Computed values

## HfO<sub>2</sub> (space group No. 29)
r²SCAN results
aa component of the lattice thermal conductivity tensor at room temperature (BTE with r2SCAN force constants): 10.26 W m⁻¹ K⁻¹
component of the lattice thermal conductivity tensor along b at room temperature (DFT-r2SCAN, BTE): 10.44 W m⁻¹ K⁻¹
lattice thermal conductivity along the c axis at room temperature (BTE, r2SCAN): 12.35 W m⁻¹ K⁻¹
thermal-conductivity-weighted median phonon mean free path at room temperature from r2SCAN BTE calculations: 44.6 nm
isotropic average of the lattice thermal conductivity tensor at room temperature without isotopic disorder (phonon Boltzmann equation, r2SCAN meta-GGA): 11.06 W m⁻¹ K⁻¹
four-phonon contribution to the total scattering rate of heat-carrying phonons at room temperature (BTE, r2SCAN): 2.8 %
experiment: HfO2 (monoclinic, P21/c): thermal conductivity 1.14 W/(m K), thermal conductivity 1.67 W/(m K) (311 K)

## antifluorite Li2S (space group Fm-3m)
r2SCAN+rVV10 results
K<sub>0</sub>: 43 GPa
experiment: bulk modulus 52 GPa

## Li<sub>2</sub>Ni<sub>3</sub>Zn<sub>4</sub> (space group No. 164)
r²SCAN results
intraband plasma energy at the r2SCAN level: 6.08 eV
300 K resistivity of 8-nm-wide square nanowires calculated with the r²SCAN functional: 15.3 μΩ·cm
ρ<sub>ph</sub>(77 K) from Ziman's formula with r2SCAN: 1.26 μΩ·cm
Drude momentum relaxation time at room temperature calculated with r²SCAN: 16.8 fs
temperature coefficient of resistivity (TCR) due to electron-phonon scattering at room temperature, calculated with r2SCAN: 0.367 % per K
ratio of the largest to the smallest principal resistivity: 1.23

## CaHg<sub>5</sub>In<sub>2</sub> (space group No. 139)
r²SCAN results
total magnetic moment per atom: 0.0 μ_B/atom

## GeTe<sub>4</sub>Y<sub>2</sub> (space group No. 12)
r2SCAN+rVV10 results
largest principal value of the r2SCAN BTE lattice thermal conductivity tensor at room temperature: 1.00 W m⁻¹ K⁻¹

## O<sub>6</sub>SbTaTi (space group No. 2)
r²SCAN results
theoretical band gap E<sub>g</sub>: 2.8 eV

## AgCuSiTe<sub>4</sub>Zn (space group No. 82)
HSE06 results
theoretical min. direct gap: 0.95 eV

## double perovskite BiLaO<sub>6</sub>Sr<sub>2</sub>
r²SCAN results
largest principal value of the r2SCAN BTE lattice thermal conductivity tensor at room temperature: 2.15 W m⁻¹ K⁻¹

## Sr2In2O5 (space group Pbcm)
HSE06 results
theoretical band gap E<sub>g</sub>: 3.2 eV

## Si<sub>4</sub>Y<sub>3</sub>Zn<sub>4</sub>(114) surface (space group No. 71)
r²SCAN results
work function Φ: 4.1 eV

## LiCa4In3 (space group R-3m)
r²SCAN results
rigidity modulus: 23 GPa
Young's modulus: 56 GPa

## InGe2Sb (space group I-42d)
r2SCAN+rVV10 results
E<sub>form</sub>: 0.1 eV per atom

## Sc3Zr5N8 (space group R-3m)
r²SCAN results
Fermi-surface variation of the superconducting energy gap Δ calculated with r2SCAN: 42 %
intrinsic coherence length ξ<sub>0</sub> from r²SCAN: 116 nm
London magnetic penetration depth of the defect-free crystal from r2SCAN: 38 nm
r2SCAN product λ⟨ω²⟩ of EPC constant and mean square phonon frequency: 1147 meV²
Allen-Dynes logarithmic average frequency ω<sub>ln</sub> calculated with the r2SCAN functional: 35.8 meV

## Cr<sub>4</sub>CuGaTe<sub>8</sub> (space group No. 216)
r²SCAN results
thermal-conductivity-weighted median phonon mean free path at room temperature from r2SCAN BTE calculations: 101.1 nm
four-phonon contribution to the total scattering rate of heat-carrying phonons at room temperature (BTE, r2SCAN): 7.0 %

## ZrTe3 (space group P21/m)
r2SCAN+rVV10 results
mass density: 6.67 g/cc
formation energy with respect to competing phases: -16 meV/atom
E<sub>coh</sub>: 4.20 eV per atom
DOS at the Fermi level: 0.30 per eV per atom
experiment: density 6970 kg/m³

## Sb<sub>2</sub>Sc<sub>3</sub>Se(103) surface (space group No. 71)
r2SCAN+rVV10 results
work function Φ: 3.7 eV